First-principles data

When Ca2SnSe4 (space group #65) is calculated with r2SCAN meta-GGA, the direction-averaged hole mass mh (harmonic mean) is 0.428 m_e and the median optical transition energy is 5.418 eV.

We ran HSE06+D3 on SiH4 (space group I-43m) (-2.4% biaxial strain in the (111) plane, other dimensions held) (remark: doubtful) and found that its direction-averaged hole mass mh (harmonic mean) is 1.347 m_e.

When C5H8Cl8V2O5 (space group #14) is calculated with r²SCAN+D3(BJ)-ATM, the direction-averaged hole mass mh (harmonic mean) is 5.396 m_e.

When CaK2Se2 (space group #164) (+1.6% isotropic strain within the (10-10) plane) is calculated with PBEsol+D3(BJ) (remark: doubtful), the direction-averaged hole mass mh (harmonic mean) is 2.305 m_e.

We ran r2SCAN meta-GGA on AuInGeSe2S2 (space group #5) (+1.6% strain along the [100] axis, no transverse cell relaxation) (remark: doubtful) and found that its direction-averaged hole mass mh (harmonic mean) is 1.256 m_e.

We ran LAK on Sr3AsClBr2 (space group #123) and found that its direction-averaged hole mass mh (harmonic mean) is 0.449 m_e.

We ran r2SCAN meta-GGA on Al3GaP4S12Se4 (space group #1) (+0.5% isotropic strain within the (001) plane) and found that its direction-averaged hole mass mh (harmonic mean) is 0.960 m_e, its E_strain is 0.154 meV atom⁻¹ and its average in-plane stress (tensile positive) is 0.267 GPa.

We ran SCAN on Rb2SnH5F (space group #107) and found that its direction-averaged hole mass mh (harmonic mean) is 1.145 m_e.

When Ba2Sr2SnS5 (space group #1) (ordered P1 structure with 56% unlike-atom pairs) is calculated with vdW-DF2 (remark: doubtful), the direction-averaged hole mass mh (harmonic mean) is 0.704 m_e.

We ran PBEsol+D3(BJ) on LuBiO3 (space group #161) (remark: doubtful) and found that its direction-averaged hole mass mh (harmonic mean) is 2.173 m_e.

When Pb5GeO8 (space group #2) (+1% isotropic strain within the (001) plane) is calculated with vdW-DF-cx (remark: doubtful), the direction-averaged hole mass mh (harmonic mean) is 1.559 m_e.

We ran r2SCAN meta-GGA on Fr2KScCl6 (space group Fm-3m) (remark: doubtful) and found that its direction-averaged hole mass mh (harmonic mean) is 2.447 m_e.

We ran vdW-DF3-opt1 on Ti2RuNiP2 (space group #122) and found that its direction-averaged hole mass mh (harmonic mean) is 0.676 m_e.

When ZrS2 (zirconium disulphide) (space group #186) (-0.5% isotropic strain within the (0001) plane) is calculated with r²SCAN+D3(BJ), the direction-averaged hole mass mh (harmonic mean) is 0.816 m_e, the E_strain is 0.651 meV atom⁻¹ and the average in-plane stress (tensile positive) is -0.842 GPa.

When La3Y2ScO9 (space group #156) is calculated with r2SCAN meta-GGA (remark: doubtful), the direction-averaged hole mass mh (harmonic mean) is 6.190 m_e.

We ran AK13 on ordered GaTe0.625Se0.375 (space group #6) (ordered Pm structure with 36% unlike-atom pairs) and found that its direction-averaged hole mass mh (harmonic mean) is 0.515 m_e.